DFT results

| crystal | symmetry | theory | result |
|---|---|---|---|
| monoclinic SrCa5 | Cm | r2SCAN meta-GGA | mean Bader charge on strontium atoms 0.76 e |
| monoclinic PbSCl | C2/m | r²SCAN+rVV10 | mean Bader charge on lead atoms 1.22 e; mean Bader charge on sulfur atoms -0.51 e; mean Bader charge on chlorine atoms -0.70 e |
| trigonal VOSe | P3m1 | r²SCAN+rVV10 | mean Bader charge on vanadium atoms 1.74 e; mean Bader charge on oxygen atoms -1.19 e; mean Bader charge on selenium atoms -0.55 e |
| orthorhombic CaZnSnAs2 | Cmc21 | r2SCAN meta-GGA | mean Bader charge on calcium atoms 1.44 e; mean Bader charge on zinc atoms 0.53 e; mean Bader charge on tin atoms 0.47 e; mean Bader charge on arsenic atoms -1.22 e |
| RbBiHgF6 | P312 | r2SCAN meta-GGA | mean Bader charge on rubidium atoms 0.93 e; mean Bader charge on bismuth atoms 2.24 e; mean Bader charge on mercury atoms 1.32 e; mean Bader charge on fluorine atoms -0.75 e |
| tetragonal Ba8As5O | I-4 | r²SCAN+rVV10 | mean Bader charge on barium atoms 1.27 e; mean Bader charge on arsenic atoms -1.74 e; mean Bader charge on oxygen atoms -1.49 e |
| rhombohedral Ba2PtZn6Al | R-3m | r2SCAN meta-GGA | mean Bader charge on barium atoms 1.22 e; mean Bader charge on platinum atoms -1.36 e; mean Bader charge on zinc atoms -0.25 e; mean Bader charge on aluminum atoms 0.44 e |
| monoclinic BaAgAl | C2/m | r2SCAN meta-GGA | mean Bader charge on barium atoms 1.17 e; mean Bader charge on silver atoms -1.18 e; mean Bader charge on aluminum atoms 0.01 e |